Computed values

Q: What does PBE+D3(BJ) give for Sb2Te3 (diantimony tritelluride) (R-3m)?
A: The a-axis lattice constant is 4.274 Å, the cell parameter along the c axis is 29.82 Å, the ρ is 6.613 g/cm3, the avg. NN distance rNN is 3.035 Å and the mean interlayer distance is 9.941 Å.
Experiment gives it a = 4.25, c = 30.4 Å (tellurantimony, tellurobismuthite type) and a density of 6.57 g/cm³.

Q: What does DFT-PBEsol give for the point defect Cd_In in InN (indium mononitride) (doped with 5.56% cadmium)?
A: The a-axis lattice constant is 3.539 Å, the cell parameter along the c axis is 5.730 Å, the mean dopant–neighbour distance over the 4 closest atoms is 2.234 Å and the relative change in mean atomic volume is 0.265 %.

Q: What does DFT-PBE give for InSb (indium monoantimonide)?
A: The a-axis lattice constant is 6.637 Å, the ρ is 5.375 g/cm3, the avg. NN distance rNN is 2.874 Å and the shortest nearest-neighbor distance is 2.874 Å.
As measured, it has a = 6.474 Å (zincblende, 298 K) and a density of 5774 kg/m³ (zincblende, 300 K).

Task: estimate the r2SCAN+D3(BJ) result for HfSTe (P3m1).
Answer: a-axis lattice constant 3.789 Å and cell parameter along the c axis 6.364 Å